First-principles data

| formula | case | theory | remark | energy of the exchange reaction between the bare film and HF, evolving H2O, per O replaced by 2 F (negative if exothermic) [eV] | ionization potential change ΔI compared with the bare slab (bulk valence band top to vacuum level, both faces averaged) [eV] |
|---|---|---|---|---|---|
| free-standing (010) slab of polar orthorhombic (Pca21) HfO2 with 6 cation layers | polar axis ∥ c, surface O-to-F exchange (2 F per O) at a coverage of 1 exchanged O per 26 Å² on each face | HSE06 on r2SCAN+rVV10 geometries | not checked against measurements; the bare film is only metastable | -2.513 | 1.33 |